Computed values

r²SCAN predicts that PaMo6S8 (space group R-3) has a distance between the nearest molybdenum and sulfur atoms of 2.41 Å and a distance between the nearest protactinium and sulfur atoms of 2.73 Å.
r²SCAN gives Mg14GaSi (space group Amm2) a distance between the nearest magnesium and gallium atoms of 2.95 Å, a distance between the nearest magnesium and silicon atoms of 2.95 Å and a minimum Mg–Mg interatomic distance of 3.03 Å.